DFT results

HSE06-D3//r²SCAN+rVV10 gives SiH2Cl2 adsorbed on AlN(10-10), with one OH on each top Al and one H on each top N (coverage 1.08 per nm², intact) (remark: not checked against measurements; the surface is metastable, as it has a lower form) an E$_{ad}$ (negative values indicate attraction to the surface) of -0.72 eV.

RPBE//rev-vdW-DF2 predicts that adsorbed AlF$_3$ on Pt(111) (remark: the same calculation in rev-vdW-DF2 missed its lab check) has an adsorption energy, with more negative values meaning stronger binding of -0.34 eV and an E$_{form}$ (ref. Al(s), HF(g), H$_2$(g)) of -3.85 eV.

rev-vdW-DF2 predicts that Al(CH$_3$)$_2$Cl on Al-terminated Ni$_2$Al$_3$(10$\bar{1}$1) (remark: this method missed its lab check) has an adsorption energy, with more negative values meaning stronger binding of -1.71 eV and a formation energy referenced to solid Al and gas-phase CH$_4$, HCl and H$_2$ of -1.56 eV.

optB88-vdW//rev-vdW-DF2 gives atomic Cl adsorbate on Si-terminated TaSi$_2$(10$\bar{1}$2) with a preadsorbed Cl density of 9.2 per nm² (simulation cell of 1.53 nm² in the surface plane) (remark: the same calculation in rev-vdW-DF2 missed its lab check on clean surfaces; the surface itself rearranges; the layer rearranges into a higher form than its reference, and a lower one may exist; an adsorbed state may be short-lived; the layer has a lower arrangement that the search missed; may include a further rebuilding of the surface; the layer is metastable) an adsorption energy, with more negative values meaning stronger binding of -2.48 eV and a ΔΔE_ads vs. clean surface (positive = weaker binding) of 1.08 eV.

RPBE//rev-vdW-DF2 gives HI adsorbed on Ru(0001) precovered with 1.3 cod per nm² (1.59 nm² cell, cod: 1,5-cyclooctadiene) (remark: the same calculation in rev-vdW-DF2 missed its lab check on clean surfaces) an adsorption energy, with more negative values meaning stronger binding of 0.00 eV.

optB88-vdW//rev-vdW-DF2 gives HCOOH adsorbed on Rh(111) precovered with 2.5 Me-amd per nm² (1.57 nm² cell, Me-amd: N,N'-dimethylacetamidinate) (remark: the same calculation in rev-vdW-DF2 missed its lab check on clean surfaces) an adsorption energy, with more negative values meaning stronger binding of -0.99 eV.

optB88-vdW//rev-vdW-DF2 predicts that SiHCl3 adsorbed on Ni/Si-terminated NiSi(111) precovered with 1.9 acac per nm² (1.54 nm² cell, acac: acetylacetonate) (remark: the same calculation in rev-vdW-DF2 missed its lab check on clean surfaces) has an adsorption energy, with more negative values meaning stronger binding of -0.65 eV.

RPBE-D3//r²SCAN+rVV10 gives GeH$_4$ adsorbed on low-cristobalite SiO$_2$(101) with a surface F density of 4.9 nm⁻² (molecular adsorbate, areal density 0.61 nm⁻²) (remark: not checked against measurements) an E$_{ad}$ (negative values indicate attraction to the surface) of -0.20 eV.